First-principles data

r2SCAN+SOC gives a hafnium atom occupying a zirconium lattice site (Hf_{Zr}) (next to 2 In and 10 Zr) in Zr5In in P-62m (1 in 30) (remark: doubtful: it includes the strain energy of another functional's geometry) a substitution energy of 0.08 eV. DFT-LDA predicts that As substituting for Se in Zn7S4Se3 in R3 (1 in 6) has a substitution energy of 2.24 eV. DFT (r2SCAN) gives Mn substituting for Ru (5-fold site) in LaRu2Sb2 in Cmme (1 in 12) a substitution energy of 0.41 eV. DFT (r2SCAN) predicts that Ta substituting for Y in YSc4Hf in Amm2 (1 in 6) has a substitution energy of 0.62 eV. DFT (PBEsol) predicts that B substituting for C in KC in I41/acd (1 in 16) has a substitution energy of 2.26 eV. MS-B86bl predicts that a carbon atom occupying a silicon lattice site (C_{Si}) in Zr2MoSi2 in P4/mbm (1 in 12) (remark: doubtful: it includes the strain energy of another functional's geometry) has a substitution energy of 1.97 eV. hybrid DFT (HSE06) predicts that a cadmium atom occupying a magnesium lattice site (Cd_{Mg}) in CaMgLaAg in P4mm (1 in 8) has a substitution energy of -0.52 eV. DFT (r2SCAN) gives a fluorine atom occupying a sulfur lattice site (F_{S}) in rock-salt scandium monosulphide (1 in 16) (remark: doubtful) a substitution energy of -0.36 eV. MS-PBEl gives an antimony atom occupying a phosphorus lattice site (Sb_{P}) (next to 1 B) in Al2BP2As in P3m1 (1 in 18) (remark: doubtful: it includes the strain energy of another functional's geometry) a substitution energy of 2.35 eV. DFT (r2SCAN) predicts that Si substituting for Sn in SrSnO3 in R-3c (1 in 8) has a substitution energy of -2.13 eV. MACE-MPA-0 (machine-learned potential) predicts that a lanthanum atom occupying an yttrium lattice site (La_{Y}) (site 1 of 2) in YPtAs in P63/mmc (1 in 12) has a substitution energy of -0.28 eV. DFT-LDA gives a sulfur atom occupying an oxygen lattice site (S_{O}) (site 4 of 4) in Ba3Sn2O7 in Cmmm (1 in 14) (remark: doubtful: it includes the strain energy of another functional's geometry) a substitution energy of 1.78 eV. GAM predicts that a bromine atom occupying a sulfur lattice site (Br_{S}) (site 3 of 3) in Cd6S5Se in P2/m (1 in 10) (remark: doubtful: it includes the strain energy of another functional's geometry) has a substitution energy of -0.49 eV. r2SCAN+SOC predicts that Ta substituting for V in V3Cr4 in R-3 (1 in 12) (remark: doubtful: it includes the strain energy of another functional's geometry) has a substitution energy of 0.47 eV. PET-OMAD-S (machine-learned potential) predicts that a gallium atom occupying a germanium lattice site (Ga_{Ge}) (site 3 of 3) in Sn3Ge3Se2Te4 in P1 (1 in 6) (remark: doubtful: it includes the strain energy of another functional's geometry) has a substitution energy of -0.25 eV. rev-vdW-DF2 gives La substituting for W in hexagonal WC in P-6m2 (1 in 18) (remark: doubtful: it includes the strain energy of another functional's geometry) a substitution energy of 7.20 eV. DFT-LDA predicts that a lithium atom occupying a molybdenum lattice site (Li_{Mo}) in A15 Mo3Ge (1 in 24) (remark: doubtful: it includes the strain energy of another functional's geometry) has a substitution energy of 0.75 eV. DFT (PBEsol) gives a bismuth atom occupying a hafnium lattice site (Bi_{Hf}) (3-fold site) in Sc2Hf3N4 in P-3m1 (1 in 12) a substitution energy of 2.86 eV. r2SCAN+rVV10 predicts that a cobalt atom occupying a copper lattice site (Co_{Cu}) (site 2 of 2) in Cu3PSe4 (copper selenophosphate) in Pmn21 (1 in 12) (remark: doubtful: it includes the strain energy of another functional's geometry) has a substitution energy of 0.42 eV. DFT (PBEsol) gives a hafnium atom occupying a titanium lattice site (Hf_{Ti}) (site 2 of 2) in La4Ti3O12 in R-3 (1 in 6) a substitution energy of -0.45 eV. DFT (PBEsol) gives a bismuth atom occupying an arsenic lattice site (Bi_{As}) (6-fold site) in Zn4As2Se in Cmcm (1 in 8) a substitution energy of 1.02 eV. vdW-DF2 predicts that a sodium atom occupying a molybdenum lattice site (Na_{Mo}) in 2H-moly disulfide (1 in 18) (remark: doubtful: it includes the strain energy of another functional's geometry) has a substitution energy of 3.89 eV. DFT (r2SCAN) gives a tantalum atom occupying an iridium lattice site (Ta_{Ir}) (13-fold site) in Ir3Si in I4/mcm (1 in 24) a substitution energy of -1.19 eV. DFT (PBEsol) gives a cadmium atom occupying an indium lattice site (Cd_{In}) in InGaBAs3 in Imm2 (1 in 5) a substitution energy of 0.28 eV. PET-OMat-S (machine-learned potential) predicts that Ni substituting for Cr in C11b Cr2Al in I4/mmm (1 in 18) has a substitution energy of -0.13 eV. MACE-MPA-0 (machine-learned potential) gives a tantalum atom occupying an yttrium lattice site (Ta_{Y}) in Mg2Y in I41/amd (1 in 8) a substitution energy of 1.73 eV. DFT (r2SCAN) predicts that a manganese atom occupying a molybdenum lattice site (Mn_{Mo}) (site 1 of 2) in Ta4NbMo2C7 in Cm (1 in 6) has a substitution energy of 0.17 eV. OFR2 gives Sn substituting for Ga in HfPtGa in P-62c (1 in 12) (remark: doubtful: it includes the strain energy of another functional's geometry) a substitution energy of 0.54 eV. optB88-vdW predicts that a vanadium atom occupying a molybdenum lattice site in NbMo2Si6 in C222 (1 in 8) (remark: doubtful: it includes the strain energy of another functional's geometry) has a substitution energy of -0.20 eV. DFT (r2SCAN) predicts that a gallium atom occupying a magnesium lattice site (Ga_{Mg}) in MgHgSe2 in I-42d (1 in 10) has a substitution energy of 2.10 eV. hybrid DFT (HSE06) predicts that a selenium atom occupying a sulfur lattice site (Se_{S}) (site 2 of 6) in MgCd5S6 in P3m1 (1 in 18) has a substitution energy of 0.09 eV. DFT (r2SCAN) predicts that Mn substituting for Ti in Ti2Co3Si in P63/mmc (1 in 12) has a substitution energy of 0.68 eV.